Simulation summary

Within r2SCAN+rVV10, the reaction S-S + HBr → S-Br + H-S of one molecule with one S-S bond in a-GeS2 (lowest found in a search over such bonds) (remark: barely checked against measurements; a learned potential made the glass; probably about 0.2 eV too low, to judge by coupled cluster on molecules) is found to have a transition-state energy (relative to the free gas and the empty glass) of 0.59 eV.

The reaction Ta-N + NH3 → Ta-NH2 + H-N of one molecule with one Ta-N bond in a-Ta3N5 (mean over 2 typical bonds) was studied in r2SCAN on r2SCAN+rVV10 geometries (remark: barely checked against measurements; a learned potential made the glass; probably about 0.2 eV too low, to judge by coupled cluster on molecules; the search is unsure in glasses with a metal; the molecule may have easier ways to react; at some sites the attacked bond doesn't fully break), where its transition-state energy (relative to the free gas and the empty glass) equals 2.90 eV.

The reaction P=O + H2 → P(H)-OH of one molecule with one P=O bond in glassy phosphosilicate network of composition Si32P4O74 with 0.125 P atoms per Si (mean over 3 typical bonds) was studied in rev-vdW-DF2 on r2SCAN+rVV10 geometries (remark: barely checked against measurements; the glass is a bond-switching model; probably about 0.2 eV too low, to judge by coupled cluster on molecules), where its transition-state energy (relative to the free gas and the empty glass) equals 2.15 eV and its activation barrier (from the molecule's lowest state beside the bond) equals 2.26 eV.

Within PBE0-D3(BJ) on r2SCAN+rVV10 geometries, the reaction Sn-O + H2 → Sn-H + H-O of one molecule with one Sn-O bond in amorphous ZnSnO3 (at one 2.09 Å bond picked as typical, with the attacked Sn bonded to 6 O, and the leaving O to 2 Sn and 1 Zn at angles of 98° and 108° to the bond) (remark: barely checked against measurements; a learned potential made the glass; other bonds change too; probably about 0.2 eV too low, to judge by coupled cluster on molecules; the search is unsure in glasses with a metal; reducing the cations instead may be far more favourable) is found to have a transition-state energy (relative to the free gas and the empty glass) of 2.18 eV and an activation barrier (from the molecule's lowest state beside the bond) of 1.39 eV.

Within r2SCAN+rVV10, the etch step (*NH)2(*O)Si(OH) + HCl(g) → (*NH)2SiCl(OH) + *OH (HCl breaking the Si-O back bond) on amorphous Si2N2O with 1.7 × 10¹⁴ NH2/cm², 3.4 × 10¹⁴ OH/cm² and 3.4 × 10¹⁴ NH/cm² (at the Si that starts bonded to O at 1.62, O at 1.66, N at 1.70 and N at 1.73 Å, whose 1.66 Å bond breaks, 1.18 nm² cell) (remark: this method missed its lab check on barriers; a higher saddle may lie on the way; its edge-sharing tetrahedra may be unusually reactive; one patch of a glass that a learned potential made; one site of one small amorphous model; the saddle covers only a later part of the step; the surface is metastable, as it has a lower form) is found to have a transition-state energy (relative to the separated reactants) of 0.96 eV.

The etch step (*O)2SiF2 + ClF3(g) → (*O)SiF3 + *OClF2 (ClF3 breaking the Si-O back bond; once the site has reacted with 1 HF) on α-cristobalite SiO2(101) slab terminated with F at an areal density of 4.9 nm⁻² (1.63 nm² cell) was studied in HSE06-D3(BJ)//r2SCAN+rVV10 with a ωB97M-V cluster correction (remark: r2SCAN+rVV10 missed its lab check on barriers; a lower path may exist), where its transition-state energy (relative to the separated reactants) equals 0.77 eV and its reverse barrier equals 0.90 eV.

Within r2SCAN on r2SCAN+rVV10 geometries, the reaction Sr-O + NH3 → Sr-NH2 + H-O of one molecule with one Sr-O bond in a-SrTiO3 (at one 2.41 Å bond picked for a low transition state, with the attacked Sr bonded to 7 O, and the leaving O to 2 Ti and 1 Sr at angles of 106° and 159° to the bond) (remark: barely checked against measurements; a learned potential made the glass; other bonds change too; probably about 0.2 eV too low, to judge by coupled cluster on molecules; the search is unsure in glasses with a metal; the attacked bond doesn't fully break) is found to have a transition-state energy (relative to the free gas and the empty glass) of 0.71 eV.

Within PBE0-D3(BJ) on r2SCAN+rVV10 geometries, the reaction Si-O + NH3 → Si-NH2 + H-O of one molecule with one Si-O bond in a-Y2Si2O7 (lowest found in a search over such bonds) (remark: barely checked against measurements; a learned potential made the glass; probably about 0.2 eV too low, to judge by coupled cluster on molecules; the search is unsure in glasses with a metal; the attacked bond doesn't fully break) is found to have a transition-state energy (relative to the free gas and the empty glass) of 0.35 eV.

Within r2SCAN on r2SCAN+rVV10 geometries, the reaction Ta-O + H2S → Ta-SH + H-O of one molecule with one Ta-O bond in a-Ta2O5 (at one 2.01 Å bond picked for a low transition state, with the attacked Ta bonded to 5 O, and the leaving O to 3 Ta at angles of 100° and 141° to the bond) (remark: barely checked against measurements; a learned potential made the glass; probably about 0.2 eV too low, to judge by coupled cluster on molecules; the search is unsure in glasses with a metal; the attacked bond doesn't fully break; the product is barely a minimum) is found to have a transition-state energy (relative to the free gas and the empty glass) of 1.16 eV and an activation barrier (from the molecule's lowest state beside the bond) of 0.76 eV.

The etch step (*Si)SiF3 + Cl(g) → *Si• + SiClF3(g) (Cl• breaking the last Si-Si back bond; once the site has reacted with 2 F2) on Si(111) whose top-layer Si atoms each carry one F (1.15 nm² cell) was studied in RPBE//r2SCAN+rVV10 (remark: r2SCAN+rVV10 missed its lab check on barriers; an adsorbed atom starts beneath the surface; semilocal DFT tends to lower or remove radicals' barriers; without the halogen atom's spin-orbit coupling), where its transition-state energy (relative to the separated reactants) equals 0.18 eV.

The reaction Si-C + HCl → Si-Cl + H-C of one molecule with one Si-C bond in amorphous SiCN:H with a hydrogen content of 21 at.% (simulation cell Si46N32C26H28) (at one 1.96 Å bond picked for a low transition state and as typical, with the attacked Si bonded to 2 N and 2 C, and the leaving C to 1 H and 3 Si at angles of 106°, 114° and 120° to the bond) was studied in PBE0-D3(BJ) on r2SCAN+rVV10 geometries (remark: barely checked against measurements; the glass is a bond-switching model; this glass's gap and easiest reactions may be those of defects; probably about 0.2 eV too low, to judge by coupled cluster on molecules), where its transition-state energy (relative to the free gas and the empty glass) equals 0.49 eV and its activation barrier (from the molecule's lowest state beside the bond) equals 1.07 eV.

The reaction W-O + HF → W-F + H-O of one molecule with one W-O bond in a-WO3 (mean over 3 typical bonds) was studied in r2SCAN on r2SCAN+rVV10 geometries (remark: barely checked against measurements; a learned potential made the glass; its cells are open ones, with large voids; probably about 0.2 eV too low, to judge by coupled cluster on molecules; the search is unsure in glasses with a metal; at some sites the attacked bond doesn't fully break), where its transition-state energy (relative to the free gas and the empty glass) equals 0.65 eV.

Within rev-vdW-DF2 on r2SCAN+rVV10 geometries, the reaction Si-H + H2S → Si-SH + H2 of one molecule with one Si-H bond in hydrogenated amorphous silicon (a-Si:H) containing 10% hydrogen (H12Si108 supercell) (lowest found in a search over such bonds) (remark: barely checked against measurements; a learned potential made the glass; some cells of the glass have a lower form; probably about 0.2 eV too low, to judge by coupled cluster on molecules; a higher saddle may lie on the way; the gap nearly closes, so one determinant may be unreliable) is found to have a transition-state energy (relative to the free gas and the empty glass) of 0.35 eV.

Within rev-vdW-DF2 on r2SCAN+rVV10 geometries, the reaction Si-F + H2S → Si-SH + HF of one molecule with one Si-F bond in fluorosilicate glass (SiOF) with 7% F (modelled as Si36F8O68) (at one 1.58 Å bond picked for a low transition state and for a low product, with the attacked Si bonded to 1 F and 3 O, and the leaving F to 1 Si) (remark: barely checked against measurements; the glass is a bond-switching model; probably about 0.2 eV too low, to judge by coupled cluster on molecules) is found to have a transition-state energy (relative to the free gas and the empty glass) of 1.29 eV and an activation barrier (from the molecule's lowest state beside the bond) of 1.67 eV.

Within r2SCAN on r2SCAN+rVV10 geometries, the reaction Si-Si + HCl → Si-Cl + H-Si of one molecule with one Si-Si bond in Si-rich a-SiN:H with 13 at.% H (Si52N56H16 model) (at one 2.28 Å bond picked as typical, with the attacked Si bonded to 2 N and 2 Si, and the leaving Si to 2 N and 2 Si at angles of 86°, 102° and 119° to the bond) (remark: barely checked against measurements; the glass is a bond-switching model; other bonds change too; probably about 0.2 eV too low, to judge by coupled cluster on molecules; the highest of 2 saddles; the attacked bond doesn't fully break) is found to have a transition-state energy (relative to the free gas and the empty glass) of 1.74 eV and an activation barrier (from the molecule's lowest state beside the bond) of 1.14 eV.

The reaction Al-O + H2O → Al-OH + H-O of one molecule with one Al-O bond in a-LaAlO3 (at one 1.75 Å bond picked as typical, with the attacked Al bonded to 4 O, and the leaving O to 2 Al and 2 La at angles of 85°, 121° and 126° to the bond) was studied in r2SCAN on r2SCAN+rVV10 geometries (remark: barely checked against measurements; a learned potential made the glass; other bonds change too; probably about 0.2 eV too low, to judge by coupled cluster on molecules; the search is unsure in glasses with a metal), where its transition-state energy (relative to the free gas and the empty glass) equals 1.36 eV.

The reaction Ga-O + H2S → Ga-SH + H-O of one molecule with one Ga-O bond in a-Ga2O3 (mean over 2 typical bonds) was studied in PBE0-D3(BJ) on r2SCAN+rVV10 geometries (remark: barely checked against measurements; a learned potential made the glass; probably about 0.2 eV too low, to judge by coupled cluster on molecules; the search is unsure in glasses with a metal; many such bonds gave no path; the molecule may have easier ways to react; at some sites the attacked bond doesn't fully break), where its transition-state energy (relative to the free gas and the empty glass) equals 2.29 eV.

Within r2SCAN on r2SCAN+rVV10 geometries, the reaction Si-Si + HBr → Si-Br + H-Si of one molecule with one Si-Si bond in hydrogenated amorphous silicon carbide (SiC:H) with 42% H (modelled as Si40C44H60) (mean over 3 typical bonds) (remark: barely checked against measurements; the glass is a bond-switching model; probably about 0.2 eV too low, to judge by coupled cluster on molecules; many such bonds gave no path) is found to have a transition-state energy (relative to the free gas and the empty glass) of 2.15 eV and an activation barrier (from the molecule's lowest state beside the bond) of 1.37 eV.

Within r2SCAN+rVV10, the reaction La-O + H2 → La-H + H-O of one molecule with one La-O bond in amorphous La2O3 (at one 2.44 Å bond picked for a low transition state, with the attacked La bonded to 6 O, and the leaving O to 4 La at angles of 90°, 119° and 137° to the bond) (remark: barely checked against measurements; a learned potential made the glass; probably about 0.2 eV too low, to judge by coupled cluster on molecules; the search is unsure in glasses with a metal; the attacked bond doesn't fully break) is found to have a transition-state energy (relative to the free gas and the empty glass) of 0.11 eV and an activation barrier (from the molecule's lowest state beside the bond) of 0.10 eV.

The reaction Ca-O + H2 → Ca-H + H-O of one molecule with one Ca-O bond in a-CaMgSi2O6 (at one 2.33 Å bond picked as typical, with the attacked Ca bonded to 8 O, and the leaving O to 1 Si, 1 Mg and 2 Ca at angles of 84°, 91° and 140° to the bond) was studied in rev-vdW-DF2 on r2SCAN+rVV10 geometries (remark: barely checked against measurements; a learned potential made the glass; other bonds change too; probably about 0.2 eV too low, to judge by coupled cluster on molecules; the search is unsure in glasses with a metal), where its transition-state energy (relative to the free gas and the empty glass) equals 2.04 eV.

The reaction P=O + HCl → P(Cl)-OH of one molecule with one P=O bond in BPSG (Si28B6P4O75 model, Si:B:P = 14:3:2) (at one 1.45 Å bond picked for a low transition state and for a low product, with the attacked P bonded to 4 O, and the double bond's O to 1 P) was studied in r2SCAN on r2SCAN+rVV10 geometries (remark: barely checked against measurements; the glass is a bond-switching model; probably about 0.2 eV too low, to judge by coupled cluster on molecules), where its transition-state energy (relative to the free gas and the empty glass) equals 0.84 eV and its activation barrier (from the molecule's lowest state beside the bond) equals 1.17 eV.

The reaction La-O + NH3 → La-NH2 + H-O of one molecule with one La-O bond in amorphous La2Si2O7 (at one 2.36 Å bond picked for a low transition state, with the attacked La bonded to 7 O, and the leaving O to 3 La at angles of 109° and 110° to the bond) was studied in PBE0-D3(BJ) on r2SCAN+rVV10 geometries (remark: barely checked against measurements; a learned potential made the glass; other bonds change too; probably about 0.2 eV too low, to judge by coupled cluster on molecules; the search is unsure in glasses with a metal; the attacked bond doesn't fully break), where its transition-state energy (relative to the free gas and the empty glass) equals 0.24 eV and its activation barrier (from the molecule's lowest state beside the bond) equals 0.27 eV.

The reaction Si-O + HCl → Si-Cl + H-O of one molecule with one Si-O bond in amorphous HfSiO4 (mean over 2 typical bonds) was studied in r2SCAN+rVV10 (remark: barely checked against measurements; a learned potential made the glass; probably about 0.2 eV too low, to judge by coupled cluster on molecules; the search is unsure in glasses with a metal; many such bonds gave no path; the molecule may have easier ways to react; at some sites the attacked bond doesn't fully break), where its transition-state energy (relative to the free gas and the empty glass) equals 2.20 eV.

The reaction Ga-O + NH3 → Ga-NH2 + H-O of one molecule with one Ga-O bond in a-InGaZnO4 (at one 2 Å bond picked for a low transition state, with the attacked Ga bonded to 5 O, and the leaving O to 2 Ga and 2 In at angles of 93°, 100° and 121° to the bond) was studied in r2SCAN+rVV10 (remark: barely checked against measurements; a learned potential made the glass; other bonds change too; probably about 0.2 eV too low, to judge by coupled cluster on molecules; the search is unsure in glasses with a metal; the attacked bond doesn't fully break), where its transition-state energy (relative to the free gas and the empty glass) equals 0.26 eV.

The reaction Si-O + HCl → Si-Cl + H-O of one molecule with one Si-O bond in amorphous SiOₓ with x = 1.5 (modelled as Si44O66) (at one 1.63 Å bond picked for a low product, with the attacked Si bonded to 4 O, and the leaving O to 2 Si at an angle of 153° to the bond) was studied in PBE0-D3(BJ) on r2SCAN+rVV10 geometries (remark: barely checked against measurements; the glass is a bond-switching model; probably about 0.2 eV too low, to judge by coupled cluster on molecules), where its transition-state energy (relative to the free gas and the empty glass) equals 1.20 eV and its activation barrier (from the molecule's lowest state beside the bond) equals 1.27 eV.

The etch step (*N)2(*NH)Si(CH3) + HCl(g) → (*N)2(*NH)SiCl + CH4(g) (HCl replacing CH3) on β-Si3N4(0001) with 6.0 NH2 and 6.0 NH per nm² (1.50 nm² cell) was studied in rev-vdW-DF2//r2SCAN+rVV10 (remark: r2SCAN+rVV10 missed its lab check on barriers; a higher saddle may lie on the way; the saddle may be that of another motion), where its transition-state energy (relative to the separated reactants) equals 0.95 eV and its reverse barrier (from the adsorbed products) equals 2.30 eV.

The reaction Hf-O + H2 → Hf-H + H-O of one molecule with one Hf-O bond in amorphous HfAl2O5 (at one 1.93 Å bond picked for a low transition state, with the attacked Hf bonded to 7 O, and the leaving O to 2 Hf at an angle of 150° to the bond) was studied in r2SCAN+rVV10 (remark: barely checked against measurements; a learned potential made the glass; probably about 0.2 eV too low, to judge by coupled cluster on molecules; the search is unsure in glasses with a metal; the attacked bond doesn't fully break), where its transition-state energy (relative to the free gas and the empty glass) equals 1.39 eV and its activation barrier (from the molecule's lowest state beside the bond) equals 0.85 eV.

The reaction B-O + HCl → B-Cl + H-O of one molecule with one B-O bond in amorphous Si30B8O72 (borosilicate glass, 4 B : 15 Si) (at one 1.36 Å bond picked for a low transition state, with the attacked B bonded to 3 O, and the leaving O to 1 B and 1 Si at an angle of 138° to the bond) was studied in rev-vdW-DF2 on r2SCAN+rVV10 geometries (remark: barely checked against measurements; the glass is a bond-switching model; probably about 0.2 eV too low, to judge by coupled cluster on molecules; the attacked bond doesn't fully break), where its transition-state energy (relative to the free gas and the empty glass) equals 0.49 eV and its activation barrier (from the molecule's lowest state beside the bond) equals 0.90 eV.

Within rev-vdW-DF2 on r2SCAN+rVV10 geometries, the reaction Ge-Se + H2O → Ge-OH + H-Se of one molecule with one Ge-Se bond in a-GeSe (at one 2.47 Å bond picked as typical, with the attacked Ge bonded to 2 Se and 2 Ge, and the leaving Se to 3 Ge at angles of 111° and 116° to the bond) (remark: barely checked against measurements; a learned potential made the glass; probably about 0.2 eV too low, to judge by coupled cluster on molecules) is found to have a transition-state energy (relative to the free gas and the empty glass) of 1.41 eV and an activation barrier (from the molecule's lowest state beside the bond) of 1.58 eV.

Within HSE06-D3(BJ)//r2SCAN+rVV10, the reaction O-H* + SiH2Cl2 → O-SiH2Cl* + HCl (first ligand exchange) on anatase TiO2(001) with a terminal hydroxyl coverage of 4.7 OH/nm² (1.28 nm² cell) (remark: r2SCAN+rVV10 missed its lab check on barriers; other bonds change too; the saddle covers only part of the step) is found to have a transition-state energy (relative to the separated reactants) of -0.11 eV and an overall barrier (largest rise from any state to a later one, desorption included) of 0.65 eV.

The reaction Ge-O + CH3OH → Ge-OCH3 + H-O of one molecule with one Ge-O bond in a-GeO2 (at one 1.77 Å bond picked for a low product, with the attacked Ge bonded to 4 O, and the leaving O to 2 Ge at an angle of 111° to the bond) was studied in rev-vdW-DF2 on r2SCAN+rVV10 geometries (remark: barely checked against measurements; a learned potential made the glass; other bonds change too; probably about 0.2 eV too low, to judge by coupled cluster on molecules; the attacked bond doesn't fully break), where its transition-state energy (relative to the free gas and the empty glass) equals -0.02 eV and its activation barrier (from the molecule's lowest state beside the bond) equals 0.87 eV.

Within PBE0-D3(BJ) on r2SCAN+rVV10 geometries, the reaction La-O + NH3 → La-NH2 + H-O of one molecule with one La-O bond in amorphous La2Hf2O7 (at one 2.41 Å bond picked for a low transition state and for a low product, with the attacked La bonded to 6 O, and the leaving O to 1 Hf and 2 La at angles of 86° and 117° to the bond) (remark: barely checked against measurements; a learned potential made the glass; other bonds change too; probably about 0.2 eV too low, to judge by coupled cluster on molecules; the search is unsure in glasses with a metal; the energy may include a settling of the glass) is found to have a transition-state energy (relative to the free gas and the empty glass) of 0.00 eV.